r2SCAN predicts that BP in F-43m, No. 216 (on the lattice of BAs) has a ⟨ε_∞⟩ of 8.953, an orientationally averaged refractive index in the long-wavelength limit of 2.992 and an optical anisotropy Δn (n_e − n_o) of 0.000. When unstrained BP (F-43m) is measured, the refractive index is 3.25 (at 589 nm). When unstrained BP (zincblende, F-43m) is measured, the electronic permittivity is 8.6.
PBE predicts that ZrO2 in P42/nmc, No. 137 has a ⟨ε_∞⟩ of 5.519, an orientationally averaged refractive index in the long-wavelength limit of 2.349 and an optical anisotropy Δn (n_e − n_o) of -0.127. In experiments on it, the electronic permittivity is 4.9 (tetragonal, orientation average). In experiments on ZrO2 (baddeleyite, P21/c), the size of the birefringence is 0.07 (single crystal, at 589 nm). In experiments on ZrO2 (tetragonal, P42/nmc), the refractive index is 2.05 (film, visible region, approximate).